r2SCAN run on ordered Mg0.8Zn0.2Se (space group R3m, rhombohedral) finished: orientationally averaged effective hole mass (harmonic average) = 0.530 m_0